Relaxed structures from a DFT study of these cases:
- MoO2Cl2 adsorbed on a full inhibitor layer of acetylacetone (enol) (bound by Hacac + OH* → C5H7O2* + H2O; 2.8 per nm²) on wurtzite CoO(0001) with 5.7 bridging OH per nm² (a model of cobalt's native oxide)
- the reaction O-H* + MoO2Cl2 → O-MoO2Cl* + HCl at a full inhibitor layer of acetylacetone (enol) (bound by Hacac + OH* → C5H7O2* + H2O; 2.8 per nm²) on wurtzite CoO(0001) with 5.7 bridging OH per nm² (a model of cobalt's native oxide)
- the reaction MoO2Cl2 → MoO2Cl* + Cl* at a full inhibitor layer of acetylacetone (enol) (bound by Hacac + OH* → C5H7O2* + H2O; 2.8 per nm²) on wurtzite CoO(0001) with 5.7 bridging OH per nm² (a model of cobalt's native oxide)
- MoO2Cl2 adsorbed on a full inhibitor layer of acetylacetone (enol) (bound by Hacac + OH* → C5H7O2* + H2O; 2.8 per nm²), less one molecule per cell, on wurtzite CoO(0001) with 5.7 bridging OH per nm² (a model of cobalt's native oxide)
- the reaction MoO2Cl2 → MoO2Cl* + Cl* at a full inhibitor layer of acetylacetone (enol) (bound by Hacac + OH* → C5H7O2* + H2O; 2.8 per nm²), less one molecule per cell, on wurtzite CoO(0001) with 5.7 bridging OH per nm² (a model of cobalt's native oxide)
- the reaction O-H* + MoO2Cl2 → O-MoO2Cl* + HCl at a full inhibitor layer of acetylacetone (enol) (bound by Hacac + OH* → C5H7O2* + H2O; 2.8 per nm²), less one molecule per cell, on wurtzite CoO(0001) with 5.7 bridging OH per nm² (a model of cobalt's native oxide)
- the reaction [C5H7O2]* + MoO2Cl2 → Cl* + [C5H7O2]MoO2Cl* at a full inhibitor layer of acetylacetone (enol) (bound by Hacac + OH* → C5H7O2* + H2O; 2.8 per nm²), less one molecule per cell, on wurtzite CoO(0001) with 5.7 bridging OH per nm² (a model of cobalt's native oxide)

They can include metastable forms and reference structures, such as a clean host or a free molecule. Learned potentials proposed many of the starting structures, and made any amorphous part.

A slab (C20Cl2Co48H40MoO62), relaxed in r2SCAN+rVV10 with the first 40 atoms held:
173
Lattice="12.7368 0 0 -6.3684 11.0304 0 0 0 27.5" pbc="T T F"
H 1.754 0.906 6
H 8.122 0.905 6.001
H 0.161 3.662 6
H 6.529 3.664 6.001
H -1.429 6.42 6.001
H 4.937 6.42 6
H -3.023 9.176 6.001
H 3.343 9.177 6.001
O 1.616 0.841 6.953
O 7.983 0.842 6.953
O 4.662 0.851 7.036
O 11.029 0.853 7.035
O 0.023 3.599 6.952
O 3.07 3.609 7.035
O 6.391 3.6 6.953
O 9.437 3.61 7.036
O -1.568 6.356 6.953
O 1.477 6.366 7.035
O 4.799 6.357 6.953
O 7.845 6.368 7.035
O -3.161 9.113 6.953
O -0.115 9.124 7.035
O 3.206 9.114 6.953
O 6.253 9.125 7.036
Co -0.131 1.685 7.573
Co 6.237 1.686 7.574
Co -1.722 4.443 7.574
Co 4.645 4.444 7.574
Co -3.314 7.199 7.574
Co 3.053 7.201 7.574
Co -4.906 9.958 7.574
Co 1.461 9.959 7.574
Co 3.227 1.888 7.74
Co 9.595 1.89 7.74
Co 1.635 4.645 7.739
Co 8.002 4.647 7.74
Co 0.044 7.403 7.741
Co 6.411 7.405 7.739
Co -1.549 10.16 7.74
Co 4.818 10.162 7.739
O -0.065 1.87 9.541
O -1.66 4.584 9.55
O 4.7 4.563 9.514
O 3.153 7.336 9.526
O -3.197 7.356 9.523
O 1.547 10.117 9.51
O -4.814 10.196 9.499
O 6.315 1.797 9.551
O 3.232 1.831 9.704
O 9.509 1.854 9.68
O 1.573 4.563 9.705
O 7.909 4.61 9.696
O 0.019 7.295 9.691
O 6.379 7.369 9.678
O -1.591 10.129 9.674
O 4.702 10.128 9.668
Co 4.744 6.396 10.144
Co -3.243 9.216 10.116
Co 7.91 0.894 10.245
Co 1.55 0.992 10.193
Co 6.276 3.646 10.188
Co -1.636 6.416 10.228
Co 3.094 9.171 10.207
Co 6.35 9.258 10.209
Co 11.1 0.946 10.327
Co -0.077 3.688 10.267
Co 7.981 6.466 10.339
Co 0 9.178 10.257
Co 4.786 0.9 10.444
Co 3.175 3.666 10.391
Co 9.505 3.683 10.358
Co 1.629 6.405 10.365
O -3.274 9.252 12.024
O 1.573 1.04 12.139
O 6.248 3.562 12.124
O 4.882 6.275 12.052
O 3.078 9.069 12.127
O 8.008 0.786 12.167
O -0.066 3.719 12.243
O -1.584 6.42 12.186
O -0.026 9.13 12.188
O 6.349 9.306 12.15
O 11.051 0.884 12.272
O 9.428 3.657 12.318
O 1.705 6.383 12.35
O 8.009 6.52 12.32
O 3.17 3.63 12.355
O 4.761 0.791 12.452
Co -0.098 1.835 12.735
Co 6.311 7.427 12.702
Co -4.797 10.197 12.683
Co 6.411 1.746 12.763
Co -1.706 4.595 12.833
Co 7.818 4.601 12.789
Co 0.056 7.32 12.817
Co 3.369 7.297 12.81
Co -3.11 7.485 12.838
Co 4.662 10.05 12.919
Co 1.591 4.536 13.009
Co 4.801 4.561 13.023
Co -1.636 9.918 13.015
Co 1.56 10.015 12.953
Co 3.159 1.785 13.06
Co 9.441 1.753 13.144
O 4.854 8.173 13.953
O 7.636 2.269 14.248
O -2.27 8.544 14.249
O 6.566 5.068 14.258
O 3.23 10.577 14.315
O -4.182 10.867 14.419
O 3.847 5.378 14.595
O 0.442 10.252 14.593
O 0.356 1.906 14.714
H 1.189 1.411 14.782
O -1.678 4.999 14.756
O 0.203 7.113 14.788
O 10.316 2.257 14.85
H 0.577 2.841 14.944
O 0.939 4.531 14.879
H 4.951 8.03 14.898
O 3.203 2.313 14.979
H -1.769 8.167 14.983
H 8.551 6.579 15.258
C 6.668 5.624 15.413
C 7.484 2.345 15.526
H 5.517 3.112 15.55
H 7.371 8.912 15.489
Mo -0.283 5.636 15.604
C 3.225 10.337 15.581
H 5.618 1.375 15.703
C 4.219 5.957 15.664
C -4.133 10.634 15.679
H 5.274 10.947 15.731
H 2.516 7.227 15.797
C 0.754 10.118 15.819
H 8.627 4.952 15.891
C 8.04 5.872 15.923
C 6.088 2.309 16.02
C 9.899 2.425 16.029
C 5.547 6.022 16.135
C 3.085 1.885 16.171
H -3.791 8.622 16.236
C -4.63 9.322 16.187
C 2.072 10.088 16.31
H -1.321 10.16 16.339
C 4.552 10.348 16.289
C 8.542 2.455 16.404
H 4.944 9.331 16.388
C 3.164 6.651 16.46
C 2.696 0.583 16.554
H -0.835 2.36 16.8
C -0.355 10 16.814
H 8.055 6.276 16.931
H 3.938 3.692 16.953
H 2.537 5.904 16.951
H 6.027 2.401 17.102
C 10.898 2.609 17.13
H 5.713 6.491 17.095
Cl -1.831 6.912 17.07
H 3.58 7.305 17.226
H -5.063 9.411 17.183
C 3.287 2.883 17.272
H -0.352 9 17.254
H 4.454 10.744 17.3
H 2.185 9.943 17.377
H 8.315 2.543 17.458
H 2.313 3.321 17.508
H -1.862 3.649 17.464
H 2.667 0.368 17.614
H -0.22 10.715 17.629
Cl 0.465 4.95 17.766
H 10.63 2.007 18.001
H 3.672 2.416 18.179

A slab (C20Cl2Co48H40MoO62), relaxed in r2SCAN+rVV10 with the first 40 atoms held:
173
Lattice="12.7368 0 0 -6.3684 11.0304 0 0 0 27.5" pbc="T T F"
H 1.754 0.906 6
H 8.122 0.905 6.001
H 0.161 3.662 6
H 6.529 3.664 6.001
H -1.429 6.42 6.001
H 4.937 6.42 6
H -3.023 9.176 6.001
H 3.343 9.177 6.001
O 1.616 0.841 6.953
O 7.983 0.842 6.953
O 4.662 0.851 7.036
O 11.029 0.853 7.035
O 0.023 3.599 6.952
O 3.07 3.609 7.035
O 6.391 3.6 6.953
O 9.437 3.61 7.036
O -1.568 6.356 6.953
O 1.477 6.366 7.035
O 4.799 6.357 6.953
O 7.845 6.368 7.035
O -3.161 9.113 6.953
O -0.115 9.124 7.035
O 3.206 9.114 6.953
O 6.253 9.125 7.036
Co -0.131 1.685 7.573
Co 6.237 1.686 7.574
Co -1.722 4.443 7.574
Co 4.645 4.444 7.574
Co -3.314 7.199 7.574
Co 3.053 7.201 7.574
Co -4.906 9.958 7.574
Co 1.461 9.959 7.574
Co 3.227 1.888 7.74
Co 9.595 1.89 7.74
Co 1.635 4.645 7.739
Co 8.002 4.647 7.74
Co 0.044 7.403 7.741
Co 6.411 7.405 7.739
Co -1.549 10.16 7.74
Co 4.818 10.162 7.739
O 6.314 1.796 9.55
O -0.067 1.87 9.542
O 4.699 4.564 9.514
O 3.149 7.334 9.526
O -3.199 7.353 9.524
O 1.548 10.115 9.511
O -4.813 10.197 9.498
O -1.661 4.581 9.55
O 3.234 1.833 9.705
O 9.507 1.854 9.68
O 1.572 4.561 9.706
O 7.91 4.611 9.695
O 0.017 7.292 9.691
O 6.378 7.372 9.679
O -1.591 10.13 9.673
O 4.701 10.127 9.669
Co 4.742 6.398 10.143
Co -3.241 9.216 10.115
Co 7.909 0.892 10.244
Co 1.551 0.993 10.192
Co 6.276 3.646 10.181
Co -1.639 6.414 10.228
Co 3.095 9.167 10.209
Co 6.352 9.262 10.21
Co 11.099 0.945 10.327
Co -0.078 3.688 10.269
Co 7.979 6.467 10.341
Co -0.001 9.176 10.255
Co 4.785 0.9 10.447
Co 3.176 3.667 10.393
Co 9.505 3.683 10.359
Co 1.626 6.403 10.367
O -3.275 9.249 12.021
O 1.568 1.05 12.138
O 6.249 3.555 12.117
O 4.879 6.276 12.051
O 3.079 9.068 12.128
O 8.007 0.78 12.165
O -0.067 3.722 12.247
O -1.588 6.418 12.187
O -0.031 9.125 12.186
O 6.352 9.316 12.152
O 11.047 0.885 12.273
O 9.422 3.657 12.319
O 7.999 6.52 12.324
O 3.173 3.635 12.357
O 1.7 6.382 12.353
O 4.757 0.789 12.454
Co -0.103 1.838 12.737
Co 6.303 7.435 12.692
Co -4.791 10.207 12.677
Co 6.409 1.741 12.76
Co -1.711 4.593 12.834
Co 7.811 4.6 12.787
Co 0.051 7.317 12.818
Co 3.367 7.294 12.814
Co -3.115 7.482 12.837
Co 1.559 10.011 12.95
Co 4.661 10.053 12.924
Co 1.593 4.537 13.017
Co 4.808 4.556 13.022
Co -1.636 9.914 13.019
Co 3.155 1.789 13.065
Co 9.436 1.752 13.145
O 4.856 8.181 13.951
O 7.634 2.26 14.247
O 6.549 5.048 14.26
O -2.279 8.539 14.251
O 3.224 10.579 14.316
O -4.135 10.881 14.399
O 3.826 5.401 14.575
O 0.433 10.249 14.585
O 0.351 1.911 14.717
H 1.194 1.436 14.79
O -1.686 4.994 14.758
O 0.188 7.113 14.789
O 10.313 2.26 14.852
H 0.557 2.85 14.945
O 0.931 4.533 14.886
H 4.966 8.028 14.893
O 3.197 2.342 14.978
H -1.777 8.158 14.982
H 8.517 6.604 15.251
C 6.648 5.624 15.406
H 7.401 8.926 15.444
C 7.48 2.347 15.524
H 5.512 3.108 15.555
Mo -0.295 5.636 15.607
C 4.198 5.972 15.648
C 3.213 10.352 15.584
H 5.617 1.369 15.685
C -4.116 10.655 15.661
H 2.48 7.223 15.785
C 0.741 10.125 15.813
H 5.235 11.029 15.772
H 8.619 4.975 15.875
C 8.019 5.885 15.913
C 6.083 2.3 16.016
C 9.893 2.44 16.029
C 5.526 6.03 16.122
C 3.083 1.908 16.169
C -4.63 9.348 16.164
H -3.793 8.651 16.258
H 4.971 9.368 16.328
C 2.057 10.108 16.311
H -1.334 10.189 16.33
C 4.537 10.372 16.296
C 8.536 2.475 16.402
C 3.148 6.668 16.447
C 2.697 0.605 16.545
H -0.838 2.4 16.798
C -0.373 9.997 16.802
H 8.03 6.286 16.923
H 3.945 3.705 16.962
H 2.539 5.923 16.964
H 6.02 2.378 17.099
C 10.89 2.627 17.131
H 5.692 6.504 17.08
Cl -1.854 6.905 17.071
H -5.104 9.45 17.141
H 3.568 7.342 17.193
H -0.391 8.981 17.206
C 3.28 2.904 17.272
H 4.427 10.702 17.328
H 2.166 9.975 17.38
H 8.308 2.571 17.455
H 2.307 3.354 17.493
H -1.888 3.661 17.484
H 2.653 0.387 17.603
H -0.228 10.68 17.642
Cl 0.458 4.966 17.774
H 10.635 2.005 17.991
H 3.647 2.435 18.185

A slab (C20Cl2Co48H40MoO62), relaxed in r2SCAN+rVV10 with the first 40 atoms held:
173
Lattice="12.7368 0 0 -6.3684 11.0304 0 0 0 27.5" pbc="T T F"
H 1.754 0.906 6
H 8.122 0.905 6.001
H 0.161 3.662 6
H 6.529 3.664 6.001
H -1.429 6.42 6.001
H 4.937 6.42 6
H -3.023 9.176 6.001
H 3.343 9.177 6.001
O 1.616 0.841 6.953
O 7.983 0.842 6.953
O 4.662 0.851 7.036
O 11.029 0.853 7.035
O 0.023 3.599 6.952
O 3.07 3.609 7.035
O 6.391 3.6 6.953
O 9.437 3.61 7.036
O -1.568 6.356 6.953
O 1.477 6.366 7.035
O 4.799 6.357 6.953
O 7.845 6.368 7.035
O -3.161 9.113 6.953
O -0.115 9.124 7.035
O 3.206 9.114 6.953
O 6.253 9.125 7.036
Co -0.131 1.685 7.573
Co 6.237 1.686 7.574
Co -1.722 4.443 7.574
Co 4.645 4.444 7.574
Co -3.314 7.199 7.574
Co 3.053 7.201 7.574
Co -4.906 9.958 7.574
Co 1.461 9.959 7.574
Co 3.227 1.888 7.74
Co 9.595 1.89 7.74
Co 1.635 4.645 7.739
Co 8.002 4.647 7.74
Co 0.044 7.403 7.741
Co 6.411 7.405 7.739
Co -1.549 10.16 7.74
Co 4.818 10.162 7.739
O -0.07 1.842 9.536
O 4.74 4.545 9.526
O -1.674 4.602 9.522
O 3.196 7.332 9.513
O -3.257 7.376 9.527
O 1.547 10.123 9.512
O -4.798 10.19 9.533
O 6.285 1.848 9.563
O 3.17 1.787 9.713
O 9.501 1.831 9.667
O 1.575 4.537 9.699
O 7.863 4.626 9.697
O 0.028 7.327 9.669
O 6.374 7.368 9.685
O -1.596 10.132 9.685
O 4.738 10.077 9.66
Co -1.657 6.458 10.134
Co 7.87 0.914 10.221
Co -0.102 3.672 10.195
Co 4.764 6.375 10.171
Co -3.23 9.211 10.197
Co 3.104 9.169 10.174
Co 11.094 0.899 10.269
Co 1.503 0.971 10.287
Co 3.206 3.636 10.349
Co 6.286 3.656 10.34
Co 9.47 3.69 10.28
Co 1.638 6.414 10.274
Co -0.002 9.195 10.283
Co 6.378 9.235 10.264
Co 4.77 0.913 10.445
Co 7.954 6.459 10.397
O 7.913 0.826 12.141
O 4.89 6.264 12.09
O -1.557 6.479 12.052
O 3.093 9.067 12.092
O -3.173 9.216 12.13
O 11.013 0.754 12.202
O 9.383 3.62 12.21
O -0.168 3.677 12.169
O 1.742 6.353 12.233
O -0.001 9.087 12.216
O 6.409 9.327 12.218
O 1.399 1.136 12.283
O 3.239 3.61 12.305
O 6.314 3.624 12.305
O 4.755 0.858 12.436
O 7.982 6.537 12.37
Co -4.718 10.255 12.626
Co 1.551 4.468 12.655
Co -1.764 4.651 12.657
Co 6.314 7.433 12.741
Co 0.088 7.243 12.771
Co 3.36 7.289 12.762
Co 6.415 1.789 12.916
Co -0.305 1.874 12.871
Co -3.058 7.432 12.931
Co 1.579 10.006 12.892
Co 9.445 1.731 12.972
Co 4.654 10.005 12.961
Co 3.116 1.791 13.08
Co 4.799 4.585 13.122
Co 7.902 4.62 13.051
Co -1.554 9.983 13.081
O 4.814 8.18 13.971
O 3.042 10.555 14.336
O 0.186 10.657 14.309
O -3.785 10.87 14.295
O 10.931 2.224 14.357
O 7.985 2.35 14.372
O 6.467 5.185 14.538
Cl -2.835 5.432 14.539
O -2.006 8.419 14.509
O 3.642 5.387 14.625
O 0.029 6.737 14.616
O 1.176 4.366 14.664
H 0.658 5.211 14.786
H 2.098 4.623 14.889
H 4.897 8.02 14.916
O 3.474 2.403 14.951
H -2.721 8.825 15.02
H 6.512 9.992 15.101
C -4.365 10.935 15.446
H -4.93 8.876 15.491
C 10.739 2.48 15.603
C 8.209 2.566 15.621
C 2.839 10.514 15.611
C 0.348 10.708 15.581
C 6.374 5.715 15.7
C 3.891 6.007 15.719
C -5.349 9.851 15.747
H 2.242 7.351 15.759
H 6.111 2.85 15.935
H 0.081 2.204 15.985
H 5.045 0.845 16.068
C 2.992 2.085 16.08
H 8.112 6.846 16.12
Mo -0.916 7.218 16.11
H 4.864 10.961 16.098
C 9.479 2.639 16.196
H -1.613 10.16 16.208
C 1.593 10.608 16.212
C 2.238 0.925 16.349
C 5.163 6.144 16.267
C 2.734 6.638 16.427
C -0.876 10.937 16.393
C -0.796 2.627 16.469
C 7.021 2.729 16.522
H 8.317 5.165 16.456
C 7.592 5.971 16.513
H 4.372 9.314 16.477
C 4.044 10.358 16.485
H -0.626 3.697 16.637
H 1.968 5.902 16.683
H -5.664 9.842 16.789
O 0.176 8.239 16.919
H 4.053 3.695 17.018
O -0.922 5.767 17.01
H 6.924 1.847 17.154
C 3.206 3.042 17.218
H 7.145 3.578 17.19
H 5.226 6.609 17.242
H 1.803 0.834 17.335
H 9.498 2.846 17.259
H 2.31 3.662 17.328
H 3.032 7.153 17.338
Cl -2.853 8.162 17.286
H 1.575 10.572 17.291
H -0.954 2.168 17.446
H 3.836 10.639 17.516
H -0.679 10.958 17.463
H 7.343 6.187 17.55
H 3.35 2.513 18.16

A slab (C20Co48H40O60), relaxed in r2SCAN+rVV10 with the first 40 atoms held:
168
Lattice="12.7368 0 0 -6.3684 11.0304 0 0 0 25" pbc="T T F"
H 1.754 0.906 6.001
H 8.122 0.905 6.001
H 0.161 3.662 6
H 6.529 3.664 6.001
H -1.429 6.42 6.001
H 4.937 6.42 6.001
H -3.023 9.176 6.001
H 3.343 9.177 6.001
O 1.616 0.841 6.953
O 7.983 0.842 6.953
O 4.662 0.851 7.036
O 11.029 0.853 7.035
O 0.023 3.599 6.952
O 3.07 3.609 7.035
O 6.391 3.6 6.953
O 9.437 3.61 7.036
O -1.568 6.356 6.953
O 1.477 6.366 7.035
O 4.799 6.357 6.953
O 7.845 6.368 7.035
O -3.161 9.113 6.953
O -0.115 9.124 7.035
O 3.206 9.114 6.953
O 6.253 9.125 7.036
Co -0.131 1.685 7.573
Co 6.237 1.686 7.574
Co -1.722 4.443 7.574
Co 4.645 4.444 7.574
Co -3.314 7.199 7.574
Co 3.053 7.201 7.574
Co -4.906 9.958 7.574
Co 1.461 9.959 7.574
Co 3.227 1.888 7.74
Co 9.595 1.89 7.74
Co 1.635 4.645 7.739
Co 8.002 4.647 7.74
Co 0.044 7.403 7.741
Co 6.411 7.405 7.739
Co -1.549 10.16 7.74
Co 4.818 10.162 7.739
O -0.055 1.834 9.529
O 6.336 1.821 9.541
O -1.696 4.602 9.513
O 4.728 4.555 9.515
O 3.125 7.323 9.526
O -3.272 7.417 9.516
O 1.537 10.108 9.521
O -4.767 10.173 9.527
O 3.21 1.798 9.693
O 9.552 1.86 9.707
O 1.591 4.555 9.689
O 7.914 4.619 9.701
O 0.014 7.28 9.68
O 6.328 7.387 9.677
O -1.541 10.113 9.698
O 4.739 10.141 9.678
Co -1.693 6.449 10.129
Co 4.715 6.386 10.146
Co 3.121 9.171 10.149
Co 7.925 0.904 10.215
Co 1.539 0.977 10.242
Co -0.095 3.687 10.154
Co 6.296 3.651 10.221
Co -3.198 9.233 10.219
Co 6.381 9.265 10.237
Co 7.934 6.481 10.319
Co 0.022 9.13 10.316
Co 4.798 0.918 10.409
Co 11.141 0.946 10.389
Co 3.192 3.64 10.356
Co 9.513 3.706 10.386
Co 1.604 6.387 10.38
O -1.803 6.48 12.034
O 7.977 0.807 12.148
O -0.209 3.72 12.063
O 4.79 6.281 12.067
O 3.129 9.103 12.071
O 1.505 1.06 12.195
O 6.276 3.587 12.172
O -3.095 9.294 12.168
O 6.401 9.337 12.198
O 3.206 3.577 12.298
O 7.861 6.558 12.297
O 0.039 8.905 12.272
O 4.792 0.88 12.391
O 11.144 0.879 12.361
O 9.404 3.744 12.354
O 1.654 6.316 12.369
Co 6.195 7.457 12.696
Co -4.712 10.223 12.657
Co -1.703 4.706 12.839
Co 7.785 4.677 12.824
Co 3.281 7.305 12.766
Co 1.572 9.971 12.842
Co 6.444 1.789 12.851
Co 1.514 4.403 12.859
Co -0.109 7.056 12.864
Co -3.25 7.477 12.89
Co -1.451 10.02 12.928
Co 4.686 10.054 12.941
Co 9.471 1.785 13.015
Co -0.075 1.977 12.965
Co 4.766 4.534 13.008
Co 3.128 1.77 13.107
O 4.742 8.224 13.986
O -0.672 5.709 14.245
O 7.812 2.259 14.338
O 0.893 3.171 14.288
O 6.426 5.103 14.335
O 2.874 10.529 14.343
O -3.866 10.905 14.329
O -0.002 10.456 14.37
O 10.643 2.397 14.548
O 3.614 5.275 14.51
H -0.037 5.142 14.702
O -2.651 7.78 14.661
H 1.54 2.847 14.918
H -2.063 7.048 14.902
H 4.886 7.984 14.908
O 3.608 2.284 15.027
H 6.858 9.485 15.23
C 6.392 5.677 15.481
H 8.306 6.628 15.484
C -4.28 10.859 15.535
C 7.877 2.453 15.601
C 3.89 5.823 15.616
C 0.195 10.159 15.601
C 2.705 10.348 15.597
H 5.774 2.77 15.688
C 10.373 2.611 15.769
H -4.372 8.79 15.823
H 2.288 7.196 15.889
H -1.615 9.093 15.911
C -5.052 9.643 15.932
H 4.746 10.869 15.945
C 5.193 6.025 16.122
C 7.704 5.97 16.126
C 3.169 1.962 16.174
H 8.279 5.043 16.217
C 1.463 10.128 16.204
C 9.075 2.625 16.304
C 6.588 2.491 16.355
H -0.781 3.853 16.439
H 1.933 5.561 16.418
C 2.712 6.326 16.405
C -1.016 9.864 16.418
C 2.383 0.831 16.459
H -0.412 2.144 16.5
C 3.942 10.334 16.452
H -1.648 10.757 16.453
H 4.27 9.301 16.609
C -1.202 2.874 16.685
H 6.373 1.494 16.751
H -5.438 9.699 16.95
H 4.111 3.705 17.019
H 7.595 6.43 17.107
H 5.277 6.476 17.103
H 6.638 3.18 17.199
C 3.485 2.875 17.334
H 1.48 9.934 17.27
H 8.985 2.79 17.37
H 2.971 6.615 17.424
H -0.772 9.556 17.433
H 3.759 10.779 17.43
H 2.04 0.704 17.477
H -1.495 2.864 17.734
H 2.555 3.266 17.757
H 3.988 2.322 18.131

A slab (C20ClCo48H39MoO62), relaxed in r2SCAN+rVV10 with the first 40 atoms held:
171
Lattice="12.7368 0 0 -6.3684 11.0304 0 0 0 27.5" pbc="T T F"
H 1.754 0.906 6
H 8.122 0.905 6.001
H 0.161 3.662 6
H 6.529 3.664 6.001
H -1.429 6.42 6.001
H 4.937 6.42 6
H -3.023 9.176 6.001
H 3.343 9.177 6.001
O 1.616 0.841 6.953
O 7.983 0.842 6.953
O 4.662 0.851 7.036
O 11.029 0.853 7.035
O 0.023 3.599 6.952
O 3.07 3.609 7.035
O 6.391 3.6 6.953
O 9.437 3.61 7.036
O -1.568 6.356 6.953
O 1.477 6.366 7.035
O 4.799 6.357 6.953
O 7.845 6.368 7.035
O -3.161 9.113 6.953
O -0.115 9.124 7.035
O 3.206 9.114 6.953
O 6.253 9.125 7.036
Co -0.131 1.685 7.573
Co 6.237 1.686 7.574
Co -1.722 4.443 7.574
Co 4.645 4.444 7.574
Co -3.314 7.199 7.574
Co 3.053 7.201 7.574
Co -4.906 9.958 7.574
Co 1.461 9.959 7.574
Co 3.227 1.888 7.74
Co 9.595 1.89 7.74
Co 1.635 4.645 7.739
Co 8.002 4.647 7.74
Co 0.044 7.403 7.741
Co 6.411 7.405 7.739
Co -1.549 10.16 7.74
Co 4.818 10.162 7.739
O -0.055 1.841 9.528
O 6.333 1.821 9.536
O -1.688 4.601 9.517
O 4.731 4.553 9.512
O 3.129 7.319 9.522
O -3.275 7.423 9.523
O 1.546 10.107 9.519
O -4.777 10.177 9.541
O 3.182 1.79 9.69
O 9.547 1.865 9.701
O 1.583 4.551 9.688
O 7.918 4.626 9.701
O 0.015 7.278 9.677
O 6.336 7.392 9.679
O -1.553 10.115 9.701
O 4.743 10.125 9.675
Co 4.721 6.387 10.139
Co -1.693 6.45 10.111
Co 7.923 0.906 10.21
Co -0.094 3.681 10.182
Co 6.302 3.65 10.217
Co -3.212 9.239 10.233
Co 3.125 9.163 10.156
Co 1.517 0.979 10.284
Co 3.189 3.636 10.34
Co 7.931 6.483 10.332
Co 0.023 9.134 10.293
Co 6.38 9.263 10.272
Co 4.785 0.934 10.393
Co 11.14 0.937 10.361
Co 9.512 3.708 10.383
Co 1.61 6.383 10.371
O 4.812 6.27 12.05
O -1.775 6.491 12.028
O 7.98 0.797 12.136
O -0.206 3.724 12.094
O 3.143 9.059 12.073
O 1.456 1.087 12.241
O 6.301 3.566 12.159
O 0.053 8.908 12.249
O -3.076 9.28 12.2
O 6.414 9.323 12.236
O 11.132 0.84 12.314
O 3.214 3.563 12.274
O 7.884 6.549 12.319
O 4.78 0.922 12.372
O 9.412 3.748 12.352
O 1.659 6.307 12.358
Co 6.205 7.434 12.726
Co -4.705 10.244 12.664
Co -1.71 4.712 12.82
Co 7.784 4.66 12.849
Co -0.07 7.059 12.823
Co 3.3 7.269 12.803
Co 1.609 9.961 12.843
Co -1.4 10.074 12.838
Co 6.461 1.782 12.871
Co 1.54 4.391 12.859
Co -3.221 7.463 12.864
Co 9.483 1.772 12.982
Co 4.775 4.513 12.982
Co 4.676 10.037 12.965
Co 3.106 1.78 13.129
Co -0.165 1.979 13.058
O 4.756 8.179 13.998
O 7.904 2.283 14.322
O 0.899 3.236 14.313
O 6.361 5.081 14.307
O -0.71 5.745 14.282
O 0.08 10.542 14.255
O 2.947 10.488 14.346
O -3.853 10.908 14.333
O 3.541 5.287 14.412
O 10.784 2.317 14.464
H -0.08 5.126 14.69
O -2.69 7.473 14.703
H 4.849 7.97 14.933
O 3.65 2.281 15.031
H 1.511 2.923 14.984
H 6.766 9.604 15.161
C 6.287 5.593 15.485
C 0.214 10.357 15.52
C -4.329 10.911 15.522
C 8.032 2.431 15.592
C 3.784 5.716 15.583
H 8.077 6.686 15.6
C 2.719 10.312 15.596
C 10.543 2.404 15.718
H 5.902 2.536 15.758
H -1.802 9.757 15.786
H -4.545 8.848 15.875
C -5.177 9.741 15.905
H 2.102 6.968 15.984
H 4.803 10.527 16.001
H 8.255 5.032 16.118
C 5.077 5.894 16.117
Mo -1.698 6.803 16.069
C 3.189 1.97 16.174
C 7.577 5.89 16.161
C 1.447 10.241 16.167
C 9.254 2.493 16.261
O -0.124 7.452 16.29
C -1.039 10.33 16.315
H 4.948 0.32 16.386
C 2.334 0.884 16.438
H -0.398 1.494 16.403
C 6.778 2.514 16.406
H 1.848 5.29 16.354
C 2.594 6.086 16.408
H -0.403 3.248 16.458
C 3.911 10.144 16.491
C -1.015 2.365 16.638
O -1.879 5.182 16.597
H 4.063 9.08 16.704
H -5.606 9.835 16.901
H 6.786 3.406 17.036
H 6.715 1.654 17.076
H 4.209 3.65 17.05
H 5.142 6.266 17.132
H 7.461 6.215 17.192
H 1.409 10.061 17.233
H 9.197 2.609 17.336
H -0.904 9.921 17.313
H 1.965 0.774 17.449
C 3.58 2.819 17.355
H 2.838 6.291 17.449
H 3.765 10.65 17.446
H -1.313 2.347 17.684
Cl -2.831 7.846 17.849
H 2.685 3.201 17.853
H 4.113 2.211 18.091
